DFT results

pyrochlore Y2Ti2O7 (Fd-3m) by DFT-PBEsol -> density 5.05 g/cm³, energy above competing phases 17 meV/atom; vs experimental value: density = 5030 kg/m³
Sr3CdO4 (Cmmm) by r2SCAN+rVV10 -> volume 15.8 Å³ per atom
Hg2BeTe3 (Cc) by derived from HSE06, and from the study of doping limits (r2SCAN+rVV10, against HSE06's band edges) -> span between the two doping limits 1.29 eV
stetindite (cerium(IV) silicate), (100) facet by DFT (r2SCAN) -> ionization energy 7.34 eV
Gd11BiAl20O48(100) slab (F222) by DFT (r2SCAN) (remark: may be polar) -> surface energy 2.19 J/m²
MgCu2Zn9 (I41/amd) by DFT (r2SCAN) -> calculated band gap 0.00 eV
β-brass (CuZn), (211) facet by DFT (r2SCAN) -> work function 4.45 eV
Lu5Si4 (P4_12_12) by DFT (r2SCAN) -> formation energy -0.79 eV per atom
Ni5B2(20-1) slab (C2/c), without spin polarization by DFT (r2SCAN) -> work function 5.22 eV
Hf3Ge (Pm-3m) by DFT (r2SCAN) -> density 12.82 g/cm³, energy above competing phases 265 meV/atom, cohesive energy 6.01 eV/atom, states at Fermi level 0.58 per eV per atom
VAu5(11-2) slab (C2/m), slab: large by RPBE -> adsorption energy of O by RPBE -0.624 eV
ScAsSe (Pnma) by DFT (r2SCAN) -> shear modulus 51 GPa, Young's modulus 128 GPa
AgSbSO2F6 (P2_1/c) by G0W0 with the Bethe-Salpeter equation (from r2SCAN) -> calculated optical gap by G0W0 and the Bethe-Salpeter equation 3.49 eV, energy of the lowest direct exciton by G0W0 and the Bethe-Salpeter equation 3.57 eV, calculated binding energy of the exciton that the optical gap counts 2.68 eV
Zr5TiN6(131) slab (C2/m) by PET-MAD, on structures that it relaxed and DFT didn't (remark: on (131), next to N and Zr) -> barrier to splitting gaseous H2 by a learned potential, which relaxed the structures 0.73 eV, transition-state energy for splitting H2 by a learned potential, which relaxed the structures 0.73 eV, energy of H2's fragments side by side by a learned potential, which relaxed the structures 0.58 eV
Ag2CdSnSeS3 (Cm), Cr substitutional on Ag by the study of a defect (r2SCAN+rVV10, against HSE06's band edges) -> defect's formation energy in mid-gap, under the growth that favours it 1.73 eV
L12 Pt3Ag (Pm-3m) by DFT (r2SCAN) -> magnetic moment 0.00 μB per atom
V5SiC2 (I4/mcm), interstitial Cl by DFT (r2SCAN) -> volume that one added Cl atom takes up 17.1 Å³, change of the cell's net moment with one Cl atom added 0.00 μB
SrZnFe(PO4)2 (P-1) by HSE06 (on a learned potential's structures, which DFT didn't relax again where its forces were small, with any size correction from that potential's own relaxations, and in HSE06's lattice) -> migration barrier for interstitial H along the easiest path, by HSE06 0.711 eV
cubic PbTiO3 (Pm-3m) by derived from a search for surface states (r2SCAN) (remark: the crystal distorts in a learned potential) -> share of the crystal's semilocal gap that the face keeps 99 %
Y2Ni12Ge7 (P-6), no spin by r2SCAN+rVV10 -> density 8.24 g/cm³, cohesive energy 5.07 eV/atom, states at Fermi level 0.437 per eV per atom
CaAg5In (I-4m2) by the RPA on formation and cohesion (on r2SCAN's orbitals) (remark: from fcc In) -> formation energy by the RPA -0.17 eV per atom
PbBi2Se4 (R-3m), Br on Se's site by a hydrogen-like model (on r2SCAN+rVV10's band mass) (remark: a hydrogen-like estimate) -> defect's deepest level by HSE06, from the nearer band edge 0.00 eV, Br's donor level below the conduction-band bottom, by HSE06 0.00 eV
HgCd2Se3 (Cc), Hg-site vacancy by the study of a defect in DD-RSH-CAM (with r2SCAN+rVV10's lattice and size correction) -> defect's donor level by DD-RSH-CAM, below the conduction-band bottom 0.69 eV, defect's acceptor level by DD-RSH-CAM, above the valence-band top 0.74 eV, defect's deepest level by DD-RSH-CAM, from the nearer band edge 0.58 eV
TaSe5 (Cmcm) by r2SCAN+D4 -> volume 25.1 Å³ per atom